Simulation summary

Sr3Mg2As2Te2 (R-3m) by r²SCAN+rVV10 -> K0 44 GPa
GdPaSn₂V₈O₂₈ (No. 2) by r2SCAN meta-GGA -> K0 17 GPa
Zn₃BeSe₄ (No. 215) by r2SCAN meta-GGA -> K0 68 GPa
Na₃PoF (No. 221) by r²SCAN+rVV10 -> K0 32 GPa
VSiO(PO₄)₂ (No. 130) by r²SCAN+U -> K0 36 GPa
Na₄Sn₂Ge₃O₁₂ (No. 167) by r2SCAN meta-GGA -> K0 110 GPa
Sc₂SbSe (No. 59) by r2SCAN meta-GGA -> K0 75 GPa
BaMgSi (No. 129) by DFT (PBEsol) -> K0 37 GPa
PtSbTe (No. 198) by r2SCAN meta-GGA -> K0 101 GPa
Y4Zr3Nb4C8 (C2/m) by r2SCAN meta-GGA -> K0 126 GPa
Ni₂Ge (No. 129) by r2SCAN meta-GGA -> K0 180 GPa
TaNiPt₂ (No. 59) by r2SCAN meta-GGA -> K0 271 GPa
KYMnO₄ (No. 57) by r2SCAN meta-GGA -> K0 103 GPa
BaZr₆Nb₂Sb₄S₂₄ (No. 162) by r2SCAN meta-GGA -> K0 21 GPa
HfTiPbN (P-6m2) by r2SCAN meta-GGA -> K0 131 GPa
Ni₃CoTe₈ (No. 164) by r2SCAN meta-GGA -> K0 40 GPa